{"compound": "Cs₂AgCl₇", "space_group": "#139", "system": "+1.6% uniaxial strain along [001]", "method": "r²SCAN", "remark": "doubtful", "ε∞ (isotropic average)": 4.625, "direction-averaged n(0)": 2.151}
{"compound": "ordered BeSiAs₁.₅P₀.₅", "space_group": "#5", "method": "r²SCAN", "ε∞ (isotropic average)": 9.413, "direction-averaged n(0)": 3.068}
{"compound": "ordered Cd₀.₂Zn₀.₈Te", "space_group": "#156", "system": "-1% biaxial strain in the (0001) plane", "method": "GGA-PBEsol", "remark": "doubtful", "ε∞ (isotropic average)": 8.808, "direction-averaged n(0)": 2.968}
{"compound": "Na2BaSiTe4", "space_group": "I-42m", "method": "r²SCAN", "ε∞ (isotropic average)": 5.436, "direction-averaged n(0)": 2.332}
{"compound": "ScSbF₆", "space_group": "#12", "method": "GGA-PBEsol", "ε∞ (isotropic average)": 2.603, "direction-averaged n(0)": 1.613}
{"compound": "Cd3Mg3S2Se4", "space_group": "P3m1", "method": "GGA-PBEsol", "remark": "doubtful", "ε∞ (isotropic average)": 5.660, "mean phonon thermal conductivity κph at a temperature of 300 K [W m⁻¹ K⁻¹]": 6.047, "lattice contribution to the thermal conductivity normal to the c axis at room temperature [W m⁻¹ K⁻¹]": 7.197, "κph ∥ c at room temperature [W m⁻¹ K⁻¹]": 3.747, "lattice thermal conductivity (κxx + κyy + κzz)/3 at room temperature with one isotope per element [W m⁻¹ K⁻¹]": 6.234, "direction-averaged n(0)": 2.379}
{"compound": "KClF", "space_group": "#139", "method": "GGA-PBEsol", "ε∞ (isotropic average)": 2.645, "direction-averaged n(0)": 1.626, "Δn (ne − no)": 0.455}
{"compound": "In2SiS", "space_group": "I-42d", "method": "r²SCAN", "remark": "doubtful", "ε∞ (isotropic average)": 10.31, "direction-averaged n(0)": 3.211}
{"compound": "LiIn₄F₅", "space_group": "#87", "method": "r²SCAN", "remark": "doubtful", "ε∞ (isotropic average)": 6.624, "direction-averaged n(0)": 2.574}
{"compound": "Ca4BiS2Br", "space_group": "I4/mmm", "method": "GGA-PBEsol", "remark": "doubtful", "ε∞ (isotropic average)": 7.003, "direction-averaged n(0)": 2.646}
{"compound": "Cs₂KInCl₄", "space_group": "#10", "method": "r²SCAN", "ε∞ (isotropic average)": 2.762, "direction-averaged n(0)": 1.662}
{"compound": "InGaScP₃", "space_group": "#186", "method": "r²SCAN", "remark": "doubtful", "ε∞ (isotropic average)": 9.092, "direction-averaged n(0)": 3.015}